Crystal, System, Theory, Remark, Result
OH-terminated α-cristobalite SiO2(101) bearing 4.9 single Si–OH groups per square nanometer, "N atom (in C2H7NSi; bonded to 2 C and Si; accepting an H bond from O) of the adsorbed product of the step O-SiH(NMe2)2* + H → O-SiH(NMe2)* + HNMe2 (earlier: SiH(NMe2)3 binds at O-H and loses NMe2 as HNMe2), coverage 0.61 per nm²", r²SCAN ΔSCF on r²SCAN+rVV10 geometries, "its lab check passed, but had no case like this; the product may have lower forms", nitrogen 1s ionisation energy referred to the adsorbate-free surface's vacuum level after calibration against a single measured line 404.79 eV
"p(2×2)-O/Ir(111) (0.25 ML, fcc hollow)", "N atom (bonded to 2 C and Zr; N-C 1.37 to 1.45 Å, N-Zr 2.15 Å; one of 2 alike) of intact adsorbed ZrCp(NMe2)3, coverage 0.98 per nm²", r²SCAN ΔSCF on r²SCAN+rVV10 geometries, "its lab check passed, but had no case like this", BE(N 1s) relative to the Fermi edge with single-line experimental calibration 397.36 eV
gaseous bis(tert-butylamino)silane (SiH2(NHtBu)2), "N atom (bonded to H, C and Si; one of 2 alike), isolated molecule", PBEsol ΔSCF on r²SCAN+rVV10 geometries, -, "E_B(N 1s) (E_vac = 0, calibrated to one experimental line) 403.65 eV; N 1s BE shift from N with 3 bonded H neighbors in NH3 vapor -1.87 eV"
pristine Mo(110), "N atom (in C4H12NSi; bonded to 2 C and Si, and to Mo of the surface) of reacted SiMe3(NMe2) (split into C4H12NSi (on Mo) and CH3 (on Mo)), coverage 0.89 per nm²", PBEsol ΔSCF on r²SCAN+rVV10 geometries, "its lab check passed, but had no case like this; other products may be lower", BE(N 1s) relative to the Fermi edge with single-line experimental calibration 399.27 eV
OH-terminated amorphous HfO2 (6.7 OH nm⁻²), "N atom (bonded to 3 C; one of 2 alike) of intact adsorbed 1,3-dimethylimidazol-2-ylidene, coverage 0.84 per nm²", r²SCAN ΔSCF on r²SCAN+rVV10 geometries, "its lab check passed, but had no case like this; one small patch, and a learned potential made the glass", nitrogen 1s ionisation energy referred to the adsorbate-free surface's vacuum level after calibration against a single measured line 405.68 eV
"TiN(111), with a full layer of NH in the places of the next N", "surface N atom (bonded to 3 Ti, and to Mo of the adsorbate; 0.1 Å above the adsorbate-free surface's top heavy atom) beside the adsorbed product of the step N-H* + MoO2Cl2 → N-MoO2Cl* + HCl, coverage 1.08 per nm²", r²SCAN ΔSCF on r²SCAN+rVV10 geometries, "its lab check passed, but had no case like this; an idealized termination; the product may have lower forms", BE(N 1s) relative to the Fermi edge with single-line experimental calibration 396.76 eV; nitrogen 1s core-electron binding energy shift (ΔCEBE) from the same level in the substrate -0.46 eV; initial-state term of ΔE_B(N 1s) relative to the substrate line -0.59 eV; relaxation contribution to the N 1s chemical shift with respect to the substrate peak 0.13 eV
amorphous HfO2/amorphous In3GaZn2O8 heterostructure, "added N atom (bonded to 1 H at 1.02 Å, 1 Zn at 2.07 Å and 3 In at 2.15 to 2.36 Å; 2.6 Å into the amorphous In3GaZn2O8 from the interface) at N on O's site with added H (charge 0; 2.4 Å into the amorphous In3GaZn2O8 from the interface) in a stack", r²SCAN ΔSCF on HSE06 geometries, atoms' shifts narrowly missed their lab check; one small model of the interface; a lower structure may be missing, N 1s BE vs. amorphous In3GaZn2O8 VBM (calibrated to one measured line) 395.47 eV
clean α-Al2O3(0001), "N atom (bonded to C and W) of intact adsorbed W(NtBu)2(NMe2)2, coverage 0.73 per nm²", HSE06 ΔSCF on r²SCAN+rVV10 geometries, "its lab check passed, but had no case like this; less sure, as electrons probably drifted into a level that the hole pulls down", nitrogen 1s ionisation energy referred to the adsorbate-free surface's vacuum level after calibration against a single measured line 403.59 eV
pristine Rh(111), "N atom (bonded to H and 2 Si) of intact adsorbed SiMe3(NHSiMe3), coverage 1.01 per nm²", RPBE ΔSCF on r²SCAN+rVV10 geometries, "its lab check passed, but had no case like this; at best metastable, as a reacted form is lower", BE(N 1s) relative to the Fermi edge with single-line experimental calibration 397.23 eV
"MIM structure with a monoclinic HfO2(010) dielectric, TiN(001) electrodes and 3.7 × 10¹⁴ cm⁻² of excess O", N atom (bonded to 6 Ti at 2.09 to 2.12 Å; 4.3 Å into the electrode from the electrode's outer plane) in a stack, LAK ΔSCF on r²SCAN geometries, atoms' shifts narrowly missed their lab check; one small model of the interface, "N 1s XPS peak position in binding energy (E_F = 0, calibrated to one measured peak) 397.09 eV; N 1s chemical shift from the mean binding energy in the electrode interior 0.00 eV"
β-Si3N4(0001) with 6.0 OH and 6.0 NH per nm², surface N atom (bonded to 3 Si; 1.2 Å below the surface's top heavy atom; one of 3 alike), PBEsol ΔSCF on r²SCAN+rVV10 geometries, "its lab check passed, but had no case like this; the surface is metastable, as it has a lower form", "E_B(N 1s) (E_vac = 0, calibrated to one experimental line) 403.10 eV; nitrogen 1s core-electron binding energy shift (ΔCEBE) from the same level in the substrate 0.18 eV"
pristine Ru(0001), "N atom (in C8H24N4Ta; bonded to 2 C and Ta, and to Ru of the surface; N-C 1.46 to 1.47 Å, N-Ta 2.08 Å, N-surface Ru 2.25 Å) of reacted Ta(NMe2)5 (split into C8H24N4Ta (on Ru) and C2H6N (on Ru)), coverage 0.99 per nm²", r²SCAN ΔSCF on r²SCAN+rVV10 geometries, "its lab check passed, but had no case like this; other products may be lower", BE(N 1s) relative to the Fermi edge with single-line experimental calibration 398.93 eV
clean Si-Co-Si trilayer-terminated CoSi2(111), "N atom (bonded to 2 H and C, and to Si of the surface) of intact adsorbed tBuNH2, coverage 0.91 per nm²", RPBE ΔSCF on r²SCAN+rVV10 geometries, "its lab check passed, but had no case like this", BE(N 1s) relative to the Fermi edge with single-line experimental calibration 400.26 eV
(001)-oriented anatase TiO2 after surface hydroxylation (4.7 × 10¹⁴ terminal OH groups/cm²), "N atom (in C8H25HfN4; bonded to 2 C and Hf, and to Ti of the surface) of reacted Hf(NMe2)4 (turned into C8H25HfN4 (with H from the slab, on O and Ti)), coverage 0.78 per nm²", PBEsol ΔSCF on r²SCAN+rVV10 geometries, "its lab check passed, but had no case like this; the real surface's full reconstruction is left out; other products may be lower", nitrogen 1s ionisation energy referred to the adsorbate-free surface's vacuum level after calibration against a single measured line 403.29 eV
OH-terminated amorphous InGaZnO4 (6.9 OH nm⁻²), "N atom (bonded to 3 H, and to Ga of the surface; donating an H bond to O) of intact adsorbed NH3, coverage 0.86 per nm²", HSE06 ΔSCF on r²SCAN+rVV10 geometries, "its lab check passed, but had no case like this; one small patch, and a learned potential made the glass; the surface is metastable, as it has a lower form", nitrogen 1s ionisation energy referred to the adsorbate-free surface's vacuum level after calibration against a single measured line 405.44 eV
pristine Co(0001), "N atom (in H5NSi3; bonded to 3 Si, and to Co of the surface) of reacted trisilylamine (split into H8NSi3 (on Co) and H (on Co)), coverage 1.19 per nm²", RPBE ΔSCF on r²SCAN+rVV10 geometries, "its lab check passed, but had no case like this; other products may be lower", BE(N 1s) relative to the Fermi edge with single-line experimental calibration 397.24 eV
hydroxylated (-111) face of monoclinic-phase ZrO2 bearing 4.5 bridging OH groups per square nanometer, "N atom (in C11H24HfN3; bonded to H, 2 C and Hf; donating an H bond to O) of reacted HfCp(NMe2)3 (turned into C11H24HfN3 (with H from the slab, on O)), coverage 0.75 per nm²", PBEsol ΔSCF on r²SCAN+rVV10 geometries, "its lab check passed, but had no case like this; other products may be lower", nitrogen 1s ionisation energy referred to the adsorbate-free surface's vacuum level after calibration against a single measured line 403.99 eV
"Si(100)-(2×1), with one NH2 and one H on each dimer, and every NH2 on the same side of the row", "surface N atom (bonded to 2 H and Si, and to Zr of the adsorbate; 0.1 Å above the adsorbate-free surface's top heavy atom; one of 2 alike) beside intact adsorbed ZrCl4, coverage 0.85 per nm²", PBEsol ΔSCF on r²SCAN+rVV10 geometries, "its lab check passed, but had no case like this", nitrogen 1s ionisation energy referred to the adsorbate-free surface's vacuum level after calibration against a single measured line 402.96 eV
pristine NiSi(010) in the Pnma setting with b as the smallest lattice parameter, "N atom (bonded to 2 C and Si) of intact adsorbed SiH2(NMe2)2, coverage 0.89 per nm²", r²SCAN ΔSCF on r²SCAN+rVV10 geometries, "its lab check passed, but had no case like this; the thin slab distorts; the surface is metastable, as it has a lower form; the hole is probably overscreened in this small cell", BE(N 1s) relative to the Fermi edge with single-line experimental calibration 399.16 eV
"Ge(100)-(2×1), with one OH and one H on each dimer, and every OH on the same side of the row", "N atom (in C9H24HfN3; bonded to 2 C and Hf; one of 3 alike) of the adsorbed product of the step O-H* + Hf(NEtMe)4 → O-Hf(NEtMe)3* + HNEtMe, coverage 0.78 per nm²", HSE06 ΔSCF on r²SCAN+rVV10 geometries, "its lab check passed, but had no case like this; the product may have lower forms", nitrogen 1s ionisation energy referred to the adsorbate-free surface's vacuum level after calibration against a single measured line 402.31 eV
"uncovered, distorted (100) face of TaN in its cubic phase", "surface N atom (bonded to Ta, and to C of the adsorbate; 1.6 Å above the adsorbate-free surface's top heavy atom) beside reacted CO (turned into CNO (with N from the slab, on Ta)), coverage 0.65 per nm²", RPBE ΔSCF on r²SCAN+rVV10 geometries, "its lab check passed, but had no case like this; the thin slab distorts; the surface is metastable, as it has a lower form; includes a rearrangement of the slab; the slab is probably too thin, so it may be 0.4 eV off; other products may be lower", BE(N 1s) relative to the Fermi edge with single-line experimental calibration 398.60 eV; nitrogen 1s core-electron binding energy shift (ΔCEBE) from the same level in the substrate 0.15 eV
amorphous Al2O3 sandwiched between Mo(110) electrodes with 6.2 additional O atoms/nm², added N atom (bonded to 1 Al at 1.87 Å and 3 Mo at 2.01 to 2.11 Å; 1.3 Å outside the electrode's outer plane) at interstitial N (1.3 Å outside the electrode's outer plane) in a stack, r²SCAN ΔSCF, "atoms' shifts narrowly missed their lab check; one small model of the interface; the stack has a lower, rebuilt form; includes a wider rearrangement of the stack; the oxide's binding energies are probably too high", "N 1s XPS peak position in binding energy (E_F = 0, calibrated to one measured peak) 396.46 eV"
clean C54-TiSi2(001), "N atom (in C8H24N4Ta; bonded to 2 C and Ta, and to Ti of the surface; one of 2 alike) of reacted Ta(NMe2)5 (split into C8H24N4Ta (on Si and Ti) and C2H6N (on Ti)), coverage 0.64 per nm²", PBEsol ΔSCF on r²SCAN+rVV10 geometries, "its lab check passed, but had no case like this; the thin slab distorts; the surface is metastable, as it has a lower form; other products may be lower", BE(N 1s) relative to the Fermi edge with single-line experimental calibration 398.42 eV
clean AlN(10-10), "surface N atom (bonded to 3 Al, and to Al of the adsorbate; level with the adsorbate-free surface's top heavy atom; one of 2 alike) beside reacted AlMe3 (split into C2H6Al (on Al and N) and CH3 (on Al)), coverage 1.08 per nm²", HSE06 ΔSCF on r²SCAN+rVV10 geometries, "its lab check passed, but had no case like this; other products may be lower", nitrogen 1s ionisation energy referred to the adsorbate-free surface's vacuum level after calibration against a single measured line 401.01 eV; nitrogen 1s core-electron binding energy shift (ΔCEBE) from the same level in the substrate -0.11 eV